Calculated properties

InZn<sub>2</sub>TeO<sub>6</sub> (C2/c, #15) / r²SCAN shifted to the HSE06 gap / calculated E<sub>onset</sub> − E<sub>g</sub>: 0.29 eV / threshold energy for direct absorption of 10 per micrometer: 1.19 eV / coefficient of direct absorption for 589 nm light: 0.39 per μm / ideal solar cell efficiency for a 0.5 μm thick absorber with direct absorption only: 14.9 %
CuBiKBr<sub>6</sub> (C2, #5) / r²SCAN+rVV10 shifted to the HSE06 gap / calculated E<sub>onset</sub> − E<sub>g</sub>: 0.12 eV / threshold energy for direct absorption of 10 per micrometer: 3.91 eV / coefficient of direct absorption for 589 nm light: 3.5 per μm / ideal solar cell efficiency for a 0.5 μm thick absorber with direct absorption only: 19.2 %
Cs3Rb2NaAs2 (P3m1) / r²SCAN+rVV10 shifted to the HSE06 gap / calculated E<sub>onset</sub> − E<sub>g</sub>: 0.34 eV / threshold energy for direct absorption of 10 per micrometer: 1.54 eV / coefficient of direct absorption for 589 nm light: 37 per μm / ideal solar cell efficiency for a 0.5 μm thick absorber with direct absorption only: 8.6 %
BiInSe3 (Cmc21) / r²SCAN shifted to the HSE06 gap + spin-orbit coupling / calculated E<sub>onset</sub> − E<sub>g</sub>: 0.47 eV / threshold energy for direct absorption of 10 per micrometer: 1.90 eV / coefficient of direct absorption for 589 nm light: 20 per μm / ideal solar cell efficiency for a 0.5 μm thick absorber with direct absorption only: 19.5 %
PtMnS<sub>4</sub> (C2/m, #12) / r²SCAN+rVV10 shifted to the HSE06 gap / calculated E<sub>onset</sub> − E<sub>g</sub>: 0.21 eV / threshold energy for direct absorption of 10 per micrometer: 1.68 eV / coefficient of direct absorption for 589 nm light: 54 per μm / ideal solar cell efficiency for a 0.5 μm thick absorber with direct absorption only: 25.9 %
AgSrTeF (P4/nmm, #129) / r²SCAN shifted to the HSE06 gap / calculated E<sub>onset</sub> − E<sub>g</sub>: 0.04 eV / threshold energy for direct absorption of 10 per micrometer: 3.29 eV / coefficient of direct absorption for 589 nm light: 0.00 per μm / ideal solar cell efficiency for a 0.5 μm thick absorber with direct absorption only: 16.3 %
Ca1 Cu1 S2 Se1 Y1 (Cmcm) / r²SCAN shifted to the HSE06 gap / calculated E<sub>onset</sub> − E<sub>g</sub>: 0.63 eV / threshold energy for direct absorption of 10 per micrometer: 3.79 eV / coefficient of direct absorption for 589 nm light: 0.00 per μm / ideal solar cell efficiency for a 0.5 μm thick absorber with direct absorption only: 8.6 %
C<sub>17</sub>H<sub>16</sub>N<sub>2</sub>O<sub>3</sub> (P-1, #2) / r²SCAN+rVV10 shifted to the HSE06 gap / calculated E<sub>onset</sub> − E<sub>g</sub>: 0.09 eV / threshold energy for direct absorption of 10 per micrometer: 4.03 eV / coefficient of direct absorption for 589 nm light: 1.5 per μm / ideal solar cell efficiency for a 0.5 μm thick absorber with direct absorption only: 9.7 %
Cs3LaAc2Te6 (C2/m) / r²SCAN shifted to the HSE06 gap + spin-orbit coupling / calculated E<sub>onset</sub> − E<sub>g</sub>: 0.39 eV / threshold energy for direct absorption of 10 per micrometer: 2.91 eV / coefficient of direct absorption for 589 nm light: 0.00 per μm / ideal solar cell efficiency for a 0.5 μm thick absorber with direct absorption only: 9.7 %
BaZnIrO5 (C2/c) / r²SCAN shifted to the HSE06 gap / calculated E<sub>onset</sub> − E<sub>g</sub>: 0.15 eV / threshold energy for direct absorption of 10 per micrometer: 1.95 eV / coefficient of direct absorption for 589 nm light: 17 per μm / ideal solar cell efficiency for a 0.5 μm thick absorber with direct absorption only: 25.9 %
SrTlLiO<sub>3</sub> (P2<sub>1</sub>/m, #11) / r²SCAN shifted to the HSE06 gap / calculated E<sub>onset</sub> − E<sub>g</sub>: 0.33 eV / threshold energy for direct absorption of 10 per micrometer: 3.58 eV / coefficient of direct absorption for 589 nm light: 0.00 per μm / ideal solar cell efficiency for a 0.5 μm thick absorber with direct absorption only: 6.0 %
NpSeBr (Pmmn, #59) / r²SCAN+rVV10 shifted to the HSE06 gap / calculated E<sub>onset</sub> − E<sub>g</sub>: 0.03 eV / threshold energy for direct absorption of 10 per micrometer: 2.54 eV / coefficient of direct absorption for 589 nm light: 0.00 per μm / ideal solar cell efficiency for a 0.5 μm thick absorber with direct absorption only: 14.1 %